First-principles data

r2SCAN with half a core hole run on low-density amorphous InGaZnO4 (5.53 g/cm³), O atom (neighbours Zn at 1.90 Å (which has 4 O), Ga at 1.96 Å (6 O), In at 2.09 Å (6 O)), sample 7, generated by quenching, no defect introduced, smeared by 1 eV, energy axis anchored to the peak position measured for ZnO (remark: such values missed their lab check; a learned potential made the glass) finished: onset of the O K-edge absorption (where the cross-section reaches 0.25 Mb) = 531.17 eV, centroid of the O K-edge absorption (over 528 to 548 eV) = 538.95 eV, peak energy of the O K-edge absorption (1st of 4 peaks) = 533.8 eV, peak energy of the O K-edge absorption (2nd of 4 peaks) = 536.7 eV, peak energy of the O K-edge absorption (3rd of 4 peaks) = 541.1 eV, peak energy of the O K-edge absorption (4th of 4 peaks) = 545.7 eV